Crystal; Space group; Functional; Mean atomic volume [Å3/atom]
KBiSn2O6; P4mm; HSE06; 13.6
Co3Si; Pm-3m; PBEsol; 10.2
Co3Ni2; C2/m; PET-OMat-S (machine-learned potential); 10.8
Cd4ZnHgSe6; Cm; PBEsol; 27.2